First-principles data

pyrrole adsorbed on TiN(111), with a full layer of O in the places of the next N, coverage 1.08 per nm², intact; r²SCAN+rVV10 (remark: an idealized termination; a bond of the surface opens); surface deformation energy 1.54 eV; E_def(adsorbate) 0.07 eV; interaction energy of the strained adsorbate and surface in the distortion/interaction analysis -2.21 eV; Ec^nl contribution to E_ads -0.27 eV
clean tungsten (110) surface, reaction HfCp(NMe2)3 → Hf(C5H5)(NMe2)2* + NMe2* (HfCp(NMe2)3 = (cyclopentadienyl)tris(dimethylamido)hafnium) at a full inhibitor layer of butylamine (bound by BuNH2 → C4H10N* + ½ H2; 6.1 per nm²), 1.48 nm² cell; r²SCAN+rVV10 (remark: not checked against measurements; a surface atom is drawn up, over an unknown barrier; from a constrained structure, not a true saddle); apparent activation energy relative to the separated reactants 10.04 eV; Ea from the adsorbed state 10.66 eV; TS energy on the inhibited surface relative to that on the uninhibited surface, each at its best site 13.01 eV
polar orthorhombic (Pca21) ZrO2 with Sr on 3.12% of the cation sites and compensating vacancies on 1.56% of the O sites, clamped to the polar phase's (001) plane at 0% biaxial strain, in its own lowest orientation, one quasi-random Zr31SrO63 cell; DFT-r2SCAN (remark: not checked against measurements); pseudocubic lattice parameter, shortest axis 5.078 Å; second-longest pseudocubic lattice parameter 5.121 Å; length of the longest pseudocubic cell edge 5.297 Å
hydroxylated α-Al2O3(0001) termination with 15.3 μ-OH/nm², C atom (in C8H24N4Ta; bonded to 3 H and N; one of 8 alike) of the adsorbed product of the step O-H* + Ta(NMe2)5 → O-Ta(NMe2)4* + HNMe2, coverage 0.73 per nm²; PBEsol ΔSCF on r²SCAN+rVV10 geometries (remark: not checked against measurements; the product may have lower forms); core-level C 1s binding-energy shift (relative to C bonded to 3 H and N in gaseous Ta(NMe2)5) -1.21 eV
amorphous HfO2 with 6.7 OH groups/nm², O atom (bonded to H and C; donating an H bond to O) of intact adsorbed EtCOOH, coverage 0.84 per nm²; PBEsol ΔSCF on r²SCAN+rVV10 geometries (remark: not checked against measurements; one small patch, and a learned potential made the glass); core-level O 1s binding-energy shift (relative to O bonded to H and C in gaseous EtCOOH) -1.83 eV
gas-phase dissociative ionization e⁻ + SiCl3(dmae) → SiCl3⁺ + dmae + 2 e⁻, dmae: 2-dimethylaminoethoxo; B2GP-PLYP-D3(BJ)//ωB97X-D3(BJ) (remark: not checked against measurements); 0 K thermochemical limit for the reaction 12.98 eV
BHI2 adsorbed on the Cu (111) facet; optB88-vdW//rev-vdW-DF2 (remark: the same calculation in rev-vdW-DF2 missed its lab check; some starts fell apart, so it may be short-lived); adsorption energy ΔE_ads (exothermic negative) -0.69 eV; ΔEf (vs. HI(g), BH3(g), H2(g)) -1.95 eV
Pca2₁ Hf0.5Zr0.5O2 with 6.25% Ce on the cation sites, (001) film at +2% biaxial strain, one quasi-random Hf15Zr15Ce2O64 cell, single domain, axis 1 the long one and 3 along the polarization as counted from fluorite; DFT (LDA) (remark: not checked against measurements); clamped-film piezoelectric coefficient d33,f along the film normal -6.61 pm/V